## Ag2GaBO4 (space group I-4)
DFT (PBEsol) results
shear modulus (Hill average): 24.38 GPa
Young's modulus (Hill average): 69.45 GPa
elastic constant C11: 204.2 GPa
elastic constant C12: 137.0 GPa
elastic constant C13: 135.1 GPa

## In4GaP5 (space group I-4, tetragonal), uniaxial [100] strain of -4.5%
DFT (LDA) results
energy relative to the unstrained cell: 11.10 meV/atom
uniaxial stress, positive in tension: -3.158 GPa

## TiNbO4 (space group I-4m2, tetragonal)
r²SCAN-L results
density of states within about 0.2 eV of the Fermi level: 0.527 states/eV per atom
spin polarisation near the Fermi level: 75.26 %
largest spin moment on one atom: 0.471 μB

## KTaN2 (space group I-42d, tetragonal)
PET-MAD-S 1.6 (machine-learned potential) results
lowest optical phonon at the zone centre (negative if imaginary): 76.14 cm⁻¹

## In2Ga2AsSbP2 (space group Pm, monoclinic)
DFT (PBEsol) results
lowest optical phonon at the zone centre (negative if imaginary): 42.56 cm⁻¹

## PdAuIn4 (space group P4/mmm, tetragonal)
DFT (r2SCAN) results
calculated band gap: 0.00 eV

## NbPt2 (space group Fd-3m), on the lattice of NbCo2
HSE12 results
lowest optical phonon at the zone centre (negative if imaginary): -102.0 cm⁻¹

## In4NAs3 (space group Amm2, orthorhombic)
DFT (r2SCAN) results
lowest optical phonon at the zone centre (negative if imaginary): 39.20 cm⁻¹